Simulation summary

Task: estimate the GGA-PBEsol result for HfCo5 in Cmmm.
Answer: frequency of the lowest Γ-point optical mode (negative values denote imaginary frequencies) 111.7 cm^-1

Q: What does HSE06 hybrid DFT give for BaRh2O6 in P-31m?
A: The second-order elastic constant C33 is 101.7 GPa, the second-order elastic constant C44 is 28.79 GPa, the Poisson's ratio (Hill) is 0.336, the speed of sound (longitudinal, polycrystalline) is 5.107 km/s, the isotropic aggregate VS is 2.536 km/s and the θD from elastic constants is 347.1 K.

Task: estimate the HSE06 hybrid DFT result for orthorhombic MoW₃ in Immm (+2% biaxial strain in the (010) plane).
Answer: frequency of the lowest Γ-point optical mode (negative values denote imaginary frequencies) 115.2 cm^-1

Task: estimate the PET-OMat-S (machine-learned potential) result for monoclinic Mg₂S₂SeTeZn₂ in Pm.
Answer: formation energy per atom -0.95 eV atom⁻¹

Q: What does SevenNet-l3i5 (machine-learned potential) give for rhombohedral GaIn₄P₄Sb in R3m?
A: The bulk modulus K is 55 GPa.

Task: estimate the GFN1-xTB (tight binding) result for monoclinic SiSn in C2/c.
Answer: atomic volume 26.7 Å³/atom

Q: What does r2SCAN meta-GGA give for VAu5 in P4/mmm (remark: not the ground state; doubtful)?
A: The D(E) averaged from about 0.2 eV below to about 0.2 eV above EF is 0.617 states/eV per atom.

Q: What does GGA-PBEsol give for monoclinic C₄La₄O₃S in Cm?
A: The average high-frequency dielectric constant is 5.189 and the mean long-wavelength refractive index is 2.278.

Q: What does r2SCAN meta-GGA give for tetragonal Al₄Ru₅Ta in P4/mmm (remark: without LO-TO splitting)?
A: The top zone-centre optical mode is 364 cm^-1.

Q: What does mBJ give for tetragonal Ge₂Pt₃SnTi₃ in I4̄m2 (remark: doubtful)?
A: The CBM effective mass is 0.66 m₀.

Q: What does GGA-PBEsol give for orthorhombic Au₄CuGa in Cmmm?
A: The speed of sound (longitudinal, polycrystalline) is 3.404 km/s, the isotropic aggregate VS is 1.168 km/s and the θD from elastic constants is 157.8 K.

Q: What does PET-OMat-S (machine-learned potential) give for monoclinic BrMgSbTe₂ in C2/m (on the lattice of MgSbSe2Br) (remark: without LO-TO splitting)?
A: The top zone-centre optical mode is 335 cm^-1.

Task: estimate the GGA-PBEsol result for rhombohedral BiNaO₆Sc₂ in R3.
Answer: isotropic shear modulus μ (Hill approximation) 56.98 GPa, Hill-averaged Young's modulus 147.8 GPa, second-order elastic constant C11 215.8 GPa, second-order elastic constant C12 102.9 GPa and second-order elastic constant C13 71.91 GPa

Task: estimate the GGA-PBEsol result for WRuIr2 in P4/mmm (on the lattice of WRuNi2).
Answer: intrinsic resistivity at 300 K 6.3 μΩ-cm

Q: What does GGA-PBEsol give for hexagonal Pb₂PtRhTi₂ in P6̄m2 (on the lattice of Ti2RhPtAl2)?
A: The average nearest-neighbor distance ⟨dNN⟩ is 2.550 angstrom and the mean distance between the lead site and the 11 closest atoms is 2.731 angstrom.

Task: estimate the GGA-PBEsol result for trigonal Cu₂KNaSe₂ in P3̄m1.
Answer: isotropic shear modulus μ (Hill approximation) 24.27 GPa, Hill-averaged Young's modulus 61.08 GPa, second-order elastic constant C11 119.2 GPa, second-order elastic constant C12 49.37 GPa, second-order elastic constant C13 15.98 GPa and second-order elastic constant C33 42.37 GPa

Task: estimate the Tersoff (force field) result for Ge3Si in Pmma (-1.5% biaxial strain in the (010) plane).
Answer: frequency of the lowest Γ-point optical mode (negative values denote imaginary frequencies) 101.7 cm^-1

Task: estimate the r2SCAN meta-GGA result for VMoN2 in Amm2.
Answer: intrinsic resistivity at 300 K 15.2 μΩ-cm

Q: What does GGA-PBEsol give for Cs2SrMnBr6 in P-3m1?
A: The bulk modulus K is 10 GPa.

Q: What does vdW-DF2 give for rhombohedral HfS₂ in R3̄m (at 1.5 GPa)?
A: The atomic volume is 23.7 Å³/atom.

Task: estimate the HSE12s result for orthorhombic HfZn₅ in Cmmm (remark: without LO-TO splitting).
Answer: top zone-centre optical mode 193 cm^-1

Q: What does GGA-PBEsol give for NaCa2BiO in P4/mmm?
A: The θD from elastic constants is 341.5 K.

Q: What does GGA-PBEsol give for monoclinic BaBiMg₂Sb in Cm (remark: doubtful)?
A: The static k value is 18.0.

Q: What does GGA-PBEsol give for orthorhombic HfMg₂O₄ in Imma?
A: The atomic volume is 11.7 Å³/atom.